Br1 I3 Rb2 Sr1 (Immm, no. 71)
functional: r2SCAN+rVV10
hole mass (along c): 2.1 m_e
hole mass (along b): 2.2 m_e
hole mass (along a): 6.1 m_e

Ca3 Co1 N3 (Cmcm, no. 63)
functional: r²SCAN
hole mass (along c): 1.0 m_e
hole mass (along a): 12 m_e
hole mass (along b): 14 m_e

Fr3TeF8 (I-42m)
functional: r²SCAN
hole mass (in the ab plane): 9.8 m_e
hole mass (along c): 11 m_e

Tl3PO3S (P63)
functional: r2SCAN+rVV10
hole mass (in the ab plane): 1.5 m_e
hole mass (along c): 1.6 m_e

Al1 H6 Pm1 (R-3m, no. 166)
functional: r²SCAN
hole mass (in the ab plane): 0.85 m_e
hole mass (along c): 0.96 m_e

K4P2Se6·4H2O (Cmce)
functional: r²SCAN
hole mass (along a): 2.3 m_e
hole mass (along c): 3.1 m_e
hole mass (along b): 11 m_e

K1 Na1 Nb1 Nd1 O5 (P4/nmm, no. 129)
functional: r²SCAN
hole mass (in the ab plane): 1.2 m_e

Ag4 Ni3 O10 Sb2 (C2/m, no. 12)
functional: r2SCAN+U
hole mass (at 15° from the normal to the bc plane): 0.89 m_e
hole mass (at 15° from c): 2.4 m_e
hole mass (along b): 3.9 m_e

Au1 Cs1 Se1 (Cmcm, no. 63)
functional: r2SCAN+rVV10
hole mass (along c): 0.57 m_e
hole mass (along a): 0.88 m_e
hole mass (along b): 3.4 m_e

O4 W1 Y1 (C2, no. 5)
functional: r2SCAN+U
hole mass (at 15° from a): 7.9 m_e
hole mass (at 15° from the normal to the ab plane): 11 m_e
hole mass (along b): 16 m_e

O6 Os1 Tl1 U1 (Imma, no. 74)
functional: r²SCAN
hole mass (along a): 0.49 m_e
hole mass (along c): 2.1 m_e
hole mass (along b): 3.9 m_e

Ba3Ga3N5 (P-1)
functional: r²SCAN
hole mass (at 4° from [111]): 1.1 m_e
hole mass (at 20° from a): 2.2 m_e
hole mass (at 4° from [01−1]): 4.1 m_e

Lu1 Nb3 O24 P6 (R3, no. 146)
functional: r²SCAN
hole mass (in the ab plane): 42 m_e
hole mass (along c): 13 m_e

Bi2MgTiO6 (P4mm)
functional: r²SCAN
hole mass (in the ab plane): 0.53 m_e
hole mass (along c): 3.9 m_e

Br1 I1 Zr1 (P21/m, no. 11)
functional: r2SCAN+rVV10
hole mass (at 18° from [10−1]): 0.55 m_e
hole mass (along b): 1.1 m_e
hole mass (at 14° from [101]): 1.2 m_e

H2 Na3 Np1 O6 (Fdd2, no. 43)
functional: r²SCAN
hole mass (along b): 5.2 m_e
hole mass (along a): 12 m_e
hole mass (along c): 41 m_e

O1 Pb1 (I4/m, no. 87)
functional: r2SCAN+rVV10
hole mass (in the ab plane): 0.47 m_e
hole mass (along c): 8.4 m_e

Cl3 I1 Pd1 Rb2 (Amm2, no. 38)
functional: r2SCAN+rVV10
hole mass (along a): 0.74 m_e

Hg1 I1 In1 Se1 (P3m1, no. 156)
functional: r2SCAN+rVV10
hole mass (in the ab plane): 2.7 m_e
hole mass (along c): 0.16 m_e

Li1 Pb2 S5 U1 (Cmc21, no. 36)
functional: r2SCAN+rVV10
hole mass (along a): 0.39 m_e
hole mass (along c): 1.8 m_e
hole mass (along b): 5.0 m_e

Sr3HoRhO6 (R-3c)
functional: r²SCAN
hole mass (in the ab plane): 4.9 m_e
hole mass (along c): 5.5 m_e

Cr1 F2 Mg1 O8 P2 V1 (P1, no. 1)
functional: r2SCAN+U
hole mass (at 5° from [111]): 31 m_e
hole mass (at 12° from [11−1]): 41 m_e

Be2 F8 K1 Mg1 (P-1, no. 2)
functional: r²SCAN
hole mass (at 3° from c): 3.2 m_e
hole mass (at 12° from [1−10]): 20 m_e

BaYF6 (P-1)
functional: r²SCAN
hole mass (along [101]): 7.0 m_e